optPBE-vdW run on orthorhombic K2LiInAs2 (110) (Cmce, orthorhombic), film 4.9 angstroms in thickness finished: ionization potential = 3.4 eV
DFT-PBEsol run on AgPb2ClBr4 (C2/m) finished: lattice constant a = 12.93 Å, lattice constant b = 4.172 Å, lattice constant c = 8.696 Å, density = 6.755 g/cm³, mean distance to the nearest neighbour = 2.877 Å, β of the conventional cell = 113.2 °
DFT-r2SCAN run on monoclinic ordered Ta0.5Nb0.5As0.5P0.5 (010) (Cm, monoclinic), film 6.7 angstroms in thickness finished: mean distance to the nearest neighbour = 2.482 Å, distance between the film's outermost nuclei = 5.549 Å, shortest distance between two atoms = 2.387 Å
DFT-HSE06 run on tetragonal VW8 (110) (I4/mmm, tetragonal), film 6.6 angstroms in thickness (remark: doubtful: it includes the strain energy of another functional's geometry) finished: surface energy = 3.8 J/m2
DFT-r2SCAN run on tetragonal Ni3RhAg2Cu6 (I4mm, tetragonal) finished: density = 9.767 g/cm³, mean distance to the nearest neighbour = 2.517 Å, lattice constant a = 3.760 Å, lattice constant c = 21.07 Å, mean distance from Rh to its 12 nearest neighbours = 2.580 Å, mean distance from Ni to its 12 nearest neighbours = 2.542 Å
EAM (force field) run on hexagonal Co3Ni2Ag (P-6m2, hexagonal) (remark: without LO-TO splitting) finished: highest zone-center phonon = 304 cm-1
SevenNet-0 (machine-learned potential) run on TlFeBr3 (Pnma), (001) surface, 7.5 Å film finished: surface energy = 0.1 J/m2
MS-PBEl run on cubic Ti3Si (Pm-3n, cubic), point defect Hf_Ti, on 1 of 24 sublattice sites (remark: doubtful: it includes the strain energy of another functional's geometry) finished: substitution energy = 0.3 eV
DFT-HSE06 run on tetragonal AgInS2, point defect Hg_In, on 1 of 10 sublattice sites (remark: doubtful: it includes the strain energy of another functional's geometry) finished: substitution energy = 2.6 eV
DFT-r2SCAN run on cubic LaYGaAl (F-43m, cubic) finished: density of states within about 0.4 eV of the Fermi level = 0.426 states/eV per atom
DFT-PBEsol run on trigonal ordered KHgAs0.5Sb0.5 (P3m1, trigonal) (remark: without LO-TO splitting) finished: highest zone-center phonon = 163 cm-1
r²SCAN+SOC run on tetragonal Pd2CuIn (P4/mmm, tetragonal), point defect Cu_Pd^{×}, relative to the pure elements, supercell of 32 atoms finished: formation energy = 1.0 eV